Calculated properties

## HZO [Pc, No. 7], Sr_Hf–Sr_Hf, polar orthorhombic phase, Hf and Zr in alternate (001) planes, charge -1, spin 1/2, about C1 symmetry, nucleus: Sr with 8 O at 2.34 to 3.08 Å, part of the defect, 3.51 Å from the atom with the most spin
PBEsol on HSE06 geometries results
remark: this charge is never the stable one
C_Q(⁸⁷Sr): 77.2 MHz
site spin magnetisation (Voronoi-cell integration): 0.000 electrons